{"formula": "ZrPbO3", "sg": "I4/m", "case": "in the PbTiO3 lattice", "xc": "DFT-PBE", "mean nearest-neighbor separation [Å]": 2.030, "mean distance between the zirconium site and the 4 closest atoms [Å]": 1.990}
{"formula": "O3-NaCrO2", "sg": "R-3m", "case": "on the lattice of NaMoO2", "xc": "DFT-r2SCAN", "mean nearest-neighbor separation [Å]": 2.105, "mean distance between the chromium site and the 6 closest atoms [Å]": 1.991}
{"formula": "MnSrSbF", "sg": "P4/nmm", "case": "+1.5% biaxial strain parallel to (001), zero out-of-plane strain", "xc": "DFT-r2SCAN", "mean nearest-neighbor separation [Å]": 2.651, "min. Mn–1NN distance [Å]": 2.761, "longest Mn–X distance (X = first-shell neighbor) [Å]": 3.104}
{"formula": "Sc2Ca2CAs2", "sg": "P-6m2", "case": "ε = +3.6% along [0001], all other strain components zero", "xc": "DFT-PBEsol", "mean nearest-neighbor separation [Å]": 2.608, "min. C–1NN distance [Å]": 2.288, "longest C–X distance (X = first-shell neighbor) [Å]": 2.631}
{"formula": "Zn5CdS5Se", "sg": "P3m1", "case": "+1.6% biaxial strain parallel to (10-10), zero out-of-plane strain", "xc": "DFT-PBE", "mean nearest-neighbor separation [Å]": 2.407, "min. Se–1NN distance [Å]": 2.465, "longest Se–X distance (X = first-shell neighbor) [Å]": 2.511}
{"formula": "MgAgAs-type SnNiHf", "case": "ε = -4.5% along [111], all other strain components zero", "xc": "DFT-PBE", "mean nearest-neighbor separation [Å]": 2.546, "min. Ni–1NN distance [Å]": 2.541, "longest Ni–X distance (X = first-shell neighbor) [Å]": 2.631}
{"formula": "HfW2VO8", "sg": "P2/m", "case": "on the lattice of HfW2NbO8", "xc": "DFT-PBEsol", "mean nearest-neighbor separation [Å]": 1.984, "mean distance between the vanadium site and the 6 closest atoms [Å]": 2.016}
{"formula": "Nb3Sb", "sg": "Pm-3n", "case": "-3.6% biaxial strain in the (001) plane, other dimensions held", "xc": "DFT (LDA)", "mean nearest-neighbor separation [Å]": 2.598, "min. Nb–1NN distance [Å]": 2.492, "longest Nb–X distance (X = first-shell neighbor) [Å]": 3.155}
{"formula": "Cu3Pd", "sg": "Pm-3m", "case": "in the PdAu3 lattice", "xc": "DFT-PBEsol", "mean nearest-neighbor separation [Å]": 2.848, "mean distance between the copper site and the 12 closest atoms [Å]": 2.848}
{"formula": "VMo2WTe8", "sg": "Pm", "case": "+1% biaxial strain parallel to (001), zero out-of-plane strain", "xc": "PBE+D3(BJ)", "mean nearest-neighbor separation [Å]": 2.720, "min. Te–1NN distance [Å]": 2.660, "longest Te–X distance (X = first-shell neighbor) [Å]": 2.832}
{"formula": "Sn3GeSSe7", "case": "2D slab, biaxial in-plane strain ε = +1%", "xc": "DFT-PBEsol", "mean nearest-neighbor separation [Å]": 2.619, "thickness t measured between outermost atomic centres [Å]": 3.272, "min. S–1NN distance [Å]": 2.418, "longest S–X distance (X = first-shell neighbor) [Å]": 2.605}
{"formula": "SnBaO3", "sg": "Imma", "case": "in the SrSnO3 lattice", "xc": "DFT-PBEsol", "mean nearest-neighbor separation [Å]": 2.187, "mean distance between the barium site and the 5 closest atoms [Å]": 2.841}
{"formula": "Sn2TeSSe2", "case": "2D slab, biaxial in-plane strain ε = +1.5%", "xc": "DFT-PBE", "mean nearest-neighbor separation [Å]": 2.739, "thickness t measured between outermost atomic centres [Å]": 3.463, "min. Se–1NN distance [Å]": 2.747, "longest Se–X distance (X = first-shell neighbor) [Å]": 2.788}
{"formula": "WS2", "sg": "P6_3/mmc", "case": "+1% biaxial strain parallel to (0001), zero out-of-plane strain", "xc": "PBE+D3(BJ)", "mean nearest-neighbor separation [Å]": 2.414, "min. W–1NN distance [Å]": 2.414, "longest W–X distance (X = first-shell neighbor) [Å]": 2.414}
{"formula": "MnZnS2", "sg": "Cm", "case": "+1.5% biaxial strain in the (010) plane, other dimensions held", "xc": "DFT-PBEsol", "mean nearest-neighbor separation [Å]": 2.331, "min. Mn–1NN distance [Å]": 2.322, "longest Mn–X distance (X = first-shell neighbor) [Å]": 2.399}
{"formula": "Pb2CGe", "sg": "P6_3mc", "case": "ε = +3.6% along [1-100], all other strain components zero", "xc": "DFT-PBE", "mean nearest-neighbor separation [Å]": 2.480, "min. C–1NN distance [Å]": 2.353, "longest C–X distance (X = first-shell neighbor) [Å]": 2.527}